Q: What does r2SCAN meta-GGA give for Ba7 O32 Ru8 (space group P1, no. 1) (remark: the magnetic order is undecided)?
A: The net magnetization is 0.13 μ_B/atom.

Q: What does r2SCAN meta-GGA give for Ga1 Nb1 Sn3 Te4 Zr3 (space group C2, no. 5)?
A: The calculated bandgap is 0.00 eV.

Q: What does r2SCAN+rVV10 give for tetragonal YOCl (space group P4/nmm, no. 129)?
A: The bulk modulus is 88 GPa.

Task: estimate the r2SCAN meta-GGA result for Ba10 Cu2 Nb15 O50 Rb3 (space group P2/m, no. 10).
Answer: modulus of elasticity in shear 46 GPa and modulus of elasticity in tension 116 GPa

Q: What does DFT (PBEsol) give for a (013) slab of Bi1 Pd2 Rh1 Te2 (space group Pnma, no. 62)?
A: The E_vac − EF is 4.61 eV.

Q: What does r2SCAN meta-GGA give for interstitial H (H_i) in Al1 Ca1 Gd1 O4 (space group Cmcm, no. 63)?
A: The single-atom hydrogen binding energy in the host is -2.46 eV, the relaxation volume of one H interstitial is 4.2 Å3 and the Δμ_tot of the cell upon incorporation of a single H atom is 1 Bohr magnetons.

Q: What does r2SCAN meta-GGA give for N10 Ti2 W7 (space group Pm, no. 6)?
A: The atomic volume is 11.0 A^3/atom.

Q: What does DFT (PBEsol) give for Au1 Hf1 (space group P4/nmm, no. 129)?
A: The ΔEf is -0.57 eV/atom.